1. α-cristobalite SiO2(101) with 4.9 single silanols per nm², N atom (in C12H33N4Ti; bonded to H, 2 C and Ti) of reacted Ti(NEtMe)4 (turned into C12H33N4Ti (with H from the slab, on O)), coverage 0.61 per nm²: r2SCAN ΔSCF on r2SCAN+rVV10 geometries (remark: not checked against measurements; other products may be lower) core-level N 1s binding-energy shift (relative to N bonded to 2 C and Ti in gaseous Ti(NEtMe)4) 2.48 eV, initial-state part of the N 1s shift (relative to N bonded to 2 C and Ti in gaseous Ti(NEtMe)4) 2.41 eV, final-state (screening) part of the N 1s shift (relative to N bonded to 2 C and Ti in gaseous Ti(NEtMe)4) 0.07 eV
2. amorphous InGaZnO4 generated with a cooling rate of 3 K/ps, O atom (bonded to 1 In and 2 Ga; to 2 In and 1 Ga without the defect; 1.85 Å from the defect) at an O vacancy holding one H (charge +1; as H on metal; the missing O was bonded to 1 In and 2 Ga; nearest metals Ga at 1.5 Å, Ga at 2.0 Å, In at 2.5 Å, In at 3.2 Å and Ga at 3.6 Å): HSE06 on r2SCAN geometries (remark: such values missed their lab check; a learned potential made the glass; includes a lasting rearrangement of the glass) oxygen-17 quadrupolar coupling C_Q 6.08 MHz
3. the reaction Ru(tmm)(CO)3* + O* → Ru(CH2C(CH)CH2)(CO)3* + OH* on Ru(0001), tmm: trimethylenemethane: RPBE//rev-vdW-DF2 Ea relative to separately adsorbed reactants 1.65 eV
4. amorphous HfO2 with 6.7 OH per nm², reaction O-H* + Hf(NMe2)4 → O-Hf(NMe2)3* + HNMe2 (Hf(NMe2)4 = tetrakis(dimethylamido)hafnium) at a full inhibitor layer of acetylacetone (enol) (bound by Hacac + OH* → C5H7O2* + H2O; 3.3 per nm²), less one molecule per cell,, 1.19 nm² cell: ωB97M-V//r2SCAN+rVV10 (remark: not checked against measurements; a surface atom is drawn up, over an unknown barrier; one patch of a glass that a learned potential made) energy change of reaction from isolated reactants to adsorbed products -0.50 eV, reaction energy to the fully separated products, referenced to the separated reactants 0.24 eV